DFT results

Task: estimate the r2SCAN+U result for monoclinic Cd2CuTl3F9 (C2/m, monoclinic).
Answer: heat of formation -2.15 eV atom⁻¹

Q: What does r2SCAN+rVV10 give for trigonal InKBr3 (P-3, trigonal)?
A: The heat of formation is -1.38 eV atom⁻¹.

Q: What does r2SCAN give for tetragonal Ru2FeTi3 (P4/mmm, tetragonal)?
A: The heat of formation is -0.63 eV atom⁻¹.

Task: estimate the r2SCAN+rVV10 result for monoclinic In2YCaTe4 (P2/m, monoclinic).
Answer: heat of formation -1.09 eV atom⁻¹

Q: What does r2SCAN give for orthorhombic Pt5WV2 (Pbam, orthorhombic)?
A: The heat of formation is -0.46 eV atom⁻¹.

Q: What does r2SCAN give for tetragonal SnZn2AuBa (I4mm, tetragonal)?
A: The heat of formation is -0.50 eV atom⁻¹.

Q: What does r2SCAN+rVV10 give for monoclinic PuLaRb2Te4 (P2/m, monoclinic)?
A: The heat of formation is -1.60 eV atom⁻¹.

Q: What does r2SCAN+rVV10 give for triclinic C13H14Br2 (P-1, triclinic)?
A: The heat of formation is 0.18 eV atom⁻¹.

Task: estimate the r2SCAN result for orthorhombic SnNi2Er6 (Immm, orthorhombic).
Answer: heat of formation -0.45 eV atom⁻¹

Task: estimate the r2SCAN result for Ti2IrGa (F-43m).
Answer: heat of formation -0.71 eV atom⁻¹

Q: What does r2SCAN give for orthorhombic InNi4Nb (Cmcm, orthorhombic)?
A: The heat of formation is -0.20 eV atom⁻¹.

Q: What does r2SCAN+rVV10 give for triclinic C12H4F4I2N2 (P-1, triclinic)?
A: The heat of formation is -0.19 eV atom⁻¹.

Task: estimate the r2SCAN result for orthorhombic Zn5Ag7La (Imm2, orthorhombic).
Answer: heat of formation -0.17 eV atom⁻¹

Q: What does r2SCAN+U give for monoclinic KLi3FeC6O12 (C2/c, monoclinic)?
A: The heat of formation is -1.67 eV atom⁻¹.

Task: estimate the r2SCAN+rVV10 result for monoclinic Pb2O2HI (C2/m, monoclinic).
Answer: heat of formation -1.03 eV atom⁻¹

Q: What does r2SCAN+rVV10 give for monoclinic MgCaSr2Se4 (P2/m, monoclinic)?
A: The heat of formation is -2.10 eV atom⁻¹.